First-principles data

With optB88-vdW//rev-vdW-DF2, we obtain for the reaction SiHCl3* → SiHCl2* + Cl* on Si-terminated Mo3Si(110) precovered with 3.0 CO per nm² (1.35 nm² cell) (remark: not checked against measurements) a reaction energy (each species adsorbed separately) of -0.80 eV.
With transition-state theory on r²SCAN+rVV10, we obtain for one adsorbed Ti atom on a (111)-oriented Au substrate compressed by 3% along both in-plane directions (remark: not checked against measurements; the adatom is metastable, as it's lower once it enters or rearranges the surface; a lower route may have been missed; the prefactor is assumed, and may be tenfold off) a rate per path of exchange with a surface atom (25 °C) of 30000 s⁻¹, a rate per path of exchange with a surface atom (100 °C) of 1.2e+06 s⁻¹, a rate per path of exchange with a surface atom (250 °C) of 8e+07 s⁻¹ and a rate per path of exchange with a surface atom (400 °C) of 8.2e+08 s⁻¹.
Calculations on the (La_{Zr} + Al_{Zr}) complex in HfZrO4 (hafnium zirconium oxide) in Pc, no. 7 (polar orthorhombic phase, Hf and Zr in alternate (001) planes, charge -1, spin 1/2, about C1 symmetry, nucleus: La with 8 O at 2.31 to 2.90 Å, part of the defect, 4.48 Å from the atom with the most spin) with HSE06 (remark: this charge is never the stable one; the isotropic part lacks core polarization) yield a principal ¹³⁹La hyperfine value (smallest in size) of 48.1 MHz, a principal ¹³⁹La hyperfine value (middle in size) of 48.7 MHz and a principal ¹³⁹La hyperfine value (largest in size) of 119 MHz.
With r²SCAN, we obtain for one Cl atom replacing one O atom in amorphous In-Zn oxide (In:Zn atomic ratio 2:1) (charge +1, as a chloride ion, with Cl bonded to In at 2.58 Å, In at 2.69 Å, In at 2.81 Å, In at 2.83 Å) (remark: a learned potential made the glass) a highest harmonic wavenumber of the defect's atoms, with the host held of 271 cm-1 and a Bader charge of that Cl of -0.69 e.
Calculations on interstitial H in amorphous In-Zn oxide (In:Zn = 1:2) (156-atom sample no. 6, Fermi level at the conduction band minimum, against ½H2) with DD-PBE0 (remark: a learned potential made the glass; not checked against measurements; includes a lasting rearrangement of the glass) yield a formation energy at the most stable site (charge -1, as a hydroxyl beside two trapped electrons) of 0.31 eV.
With HSE06 ΔSCF on r²SCAN+rVV10 geometries, we obtain for an N atom (bonded to 2 H and N) of intact adsorbed N2H4 on F-covered α-cristobalite SiO2(101) (F coverage = 4.9 nm⁻²) (surface coverage 0.61 nm⁻²) (remark: its lab check passed, but had no case like this) a core-level N 1s binding energy (from the vacuum level of the adsorbate-free surface, calibrated to one measured line) of 407.25 eV.
With HISS, we obtain for an interface-adjacent H interstitial in the HfO2/GaN(0001) heterostructure (in a-HfO2, 1.0 Å from interface 1 with the Ga face (0001) of GaN, relaxed with 1 O bond(s) at charge +1 and 2 Hf bond(s) at charge -1) (remark: one site in one model; not converged with the cell's size; the same calculation in HSE06 missed its lab check) a transition level above valence band of GaN (+1/-1) of 3.00 eV.
Calculations on the point defect N_{O} in hexagonal La2O3 in P-3m1, no. 164 (net spin moment: 1 μB for charge 0, 0 μB for charge -1) with HISS (remark: such values missed their lab check) yield a relaxation energy (charge 0, from the geometry of charge -1) of 0.92 eV, a Huang Rhys factor (charge 0, from the geometry of charge -1) of 29, an effective phonon energy (charge 0, along the 0/-1 configuration coordinate) of 25 meV, a relaxation energy (charge -1, from the geometry of charge 0) of 0.93 eV, a Huang Rhys factor (charge -1, from the geometry of charge 0) of 29 and an effective phonon energy (charge -1, along the 0/-1 configuration coordinate) of 25 meV.